Computed values

| Compound | Symmetry | Method | Remark | Result | observed |
|---|---|---|---|---|---|
| ZnTe (zinc telluride) | P63mc | DD-r²SCANH | - | calculated Eg (direct) 2.522 eV | ZnTe (F-43m): band gap = 2.26 eV (bulk) |
| Mo3Ge4Si2 | C222 | DFT (PBEsol) | without LO-TO splitting | highest Γ-point phonon frequency 373 cm^-1 | - |